Computed values

Mo₃Si (No. 223), off-center N on the Mo site by DFT-r2SCAN → defect relaxation volume (216-site supercell) -3.1 Å³, minimum interatomic distance between the defect atom and Si 1.79 angstrom, off-center displacement of the N defect atom 1.26 angstrom, Bader net charge of the nitrogen atom forming the defect -1.73 e
reaction [SiO₂(OH)₂]²⁻ + C₃H₄O₄ ⇌ [Si(C₃H₂O₄)(OH)₄]²⁻ in aqueous solution, ligand, in any protonation state: malonate by ωB97M-V/C-PCM//B3LYP-D4 with no outer waters (remark: not checked against measurements, and ωB97M-V/SMD's mean absolute error on binding constants is 8.1 log units) → decimal logarithm of the equilibrium constant K at 25 °C 26.8
Ge-substituted InP (F-43m, 3.12% Ge occupancy on the P site, 6.1×10²⁰ cm⁻³), neutral dopants in a periodic supercell, lattice constants fixed at the undoped r2SCAN+rVV10 values, without SOC by DFT-r2SCAN (remark: not checked against measurements) → E_F depth below E_V (undoped host in the RBA, same hole density p) 0.175 eV, rigid-band density of states at the Fermi level of the undoped host at the same hole concentration 5.3e+21 per eV per cm³
ZrO₂:Mg (Pca2₁, 6.25% cation-site substitution, 3.12% of O sites vacant for charge balance), unstressed, disorder represented by a single Zr₃₀Mg₂O₆₂ quasirandom cell by DFT-PBEsol (remark: not checked against measurements) → cell length a 5.228 angstrom, lattice constant b 5.056 angstrom, unit-cell dimension along the c axis 5.085 angstrom
O vacancy with 2 added F atoms near the amorphous Al₂O₃/amorphous In₃GaZn₂O₈ interface, 0.6 angstroms inside the In₃GaZn₂O₈ (amorphous) from interface 2 by HISS (remark: one site in one model; shallow levels aren't counted) → thermodynamically stable charge state for all Fermi levels in the gap of amorphous In₃GaZn₂O₈ 0.00 e
gas-phase reaction AlMe3(NCMe) → AlMe3 + MeCN, NCMe: acetonitrile by ωB97M-V//PBE0-D3(BJ) (remark: this method missed its lab check) → bond dissociation energy at 298 K (as an enthalpy) 68.4 kJ/mol, Δ_rG (298 K, 1 bar) 24 kJ/mol, Δ_rG (500 K, 1 bar) -6 kJ/mol, Δ_rG (700 K, 1 bar) -36 kJ/mol
dissociation of adsorbed C₂H₄ into CH₂CH* and H* on Al-terminated RuAl(100) by RPBE//rev-vdW-DF2 (remark: not checked against measurements) → Δ_rE for separately adsorbed species 0.48 eV
CH₃CHC* → CH₂CHC* + H* on Rh(111) by RPBE//rev-vdW-DF2 → transition-state energy relative to the adsorbed reactant 0.91 eV
InGaZnO₄ (amorphous, quench rate = 270 K/ps), O atom (bonded to 4 In; 3.77 Å from the defect) at interstitial H (charge -1; as H on metal; nearest metals In at 1.8 Å, In at 1.9 Å, In at 2.6 Å, Zn at 3.2 Å and In at 3.6 Å) by LAK on r²SCAN geometries (remark: such values missed their lab check; a learned potential made the glass; usually not the lowest form at this charge) → C_Q(¹⁷O) -1.11 MHz
free pair of neutral vanadium and barium atoms, spin treatment: unrestricted, state: lowest found by scalar-relativistic r²SCAN → difference between the numbers of majority- and minority-spin electrons at 0.7 Å 1, difference between the numbers of majority- and minority-spin electrons at 0.8 Å 1, difference between the numbers of majority- and minority-spin electrons at 0.9 Å 1, difference between the numbers of majority- and minority-spin electrons at 1 Å 1, difference between the numbers of majority- and minority-spin electrons at 1.1 Å 1, difference between the numbers of majority- and minority-spin electrons at 1.2 Å 3
Mo segregated to the coincidence interface between Ru(0001) and Ta-terminated TaN(0001) in the WC structure, Γ = 1/1.01 atoms/nm², 16:13 interface supercell, twisted by 13.9°, TaN lattice strained 2.2% and 2.2% by RPBE (remark: not checked against measurements; an idealized interface, with no sites tried inside the TaN) → minimum segregation energy over all sites, relative to a substitutional site in bulk Ru (negative if bound) -0.11 eV
H₂ adsorbed on the N/Ti termination of TiN(100) by RPBE//rev-vdW-DF2 (remark: the same calculation in rev-vdW-DF2 missed its lab check) → adsorption energy E_ads (negative = bound) 0.07 eV
gas-phase abstraction Cu(iPr-amd) + Cl → Cu(CH3CH(CH2)NC(CH3)NCH(CH3)CH3) + HCl, iPr-amd: N,N'-diisopropylacetamidinate by r²SCAN-D4//ωB97X-D3(BJ) (remark: the same calculation in ωB97M-V missed its lab check on transition metals' reaction enthalpies) → Δ_rH(298 K) -84.5 kJ/mol
gaseous Mo(O)Et, name: ethyloxomolybdenum by binary-encounter-Bethe (BEB) theory on Hartree-Fock orbitals with an ωB97M-V threshold (remark: not checked against measurements; Hartree-Fock's electronic state may differ from DFT's) → Maxwellian electron-impact ionization rate coefficient at T_e = 2 eV 5.7e-16 m³/s, Maxwellian electron-impact ionization rate coefficient at T_e = 3 eV 3.3e-15 m³/s, Maxwellian electron-impact ionization rate coefficient at T_e = 5 eV 1.8e-14 m³/s, Maxwellian electron-impact ionization rate coefficient at T_e = 10 eV 8.3e-14 m³/s
Cu vacancy on Al-terminated D513 Cu2Al3(0001), ideal bulk termination by RPBE (remark: not checked against measurements; its lowest form is Al vacancy plus Al on Cu's site; another, rearranged cut of this plane is lower; this ideal face wouldn't be stable in equilibrium) → E_f^eff at 300 °C (relative to stoichiometric bulk) 0.85 eV
the reaction Ru(acac)3* → Ru(CH3C(O)CHC(CH2)O)(acac)2* + H* on Ru(0001) precovered with 3.8 NH per nm², 1.59 nm² cell, acac: acetylacetonate by rev-vdW-DF2 → carbon-hydrogen distance in the activated complex (bond being broken) 1.42 angstrom, magnitude of the TS imaginary frequency with the slab atoms held fixed 799 1/cm, Bader charge on the adsorbate in the transition state (net) -1.27 e, zero-point energy contribution to the forward activation barrier -0.16 eV